Calculated properties

Crystal, System, Theory, Remark, TS energy relative to separated reactants [eV], Activation barrier from the adsorbed state [eV]
bare Ru(0001), "reaction Ru(tmm)(CO)3 → Ru(tmm)(CO)3* (between the inhibitors; Ru(tmm)(CO)3 = tricarbonyl(trimethylenemethane)ruthenium) at a full inhibitor layer of benzaldehyde (bound by benzaldehyde → C7H5O* + ½ H2; 2.5 per nm²), less one molecule per cell,, 1.57 nm² cell", optB88-vdW//r2SCAN+rVV10, "not checked against measurements; the inhibitors move aside, over an unknown barrier; the top may be a constrained point on the way into the layer", -0.35, 0.52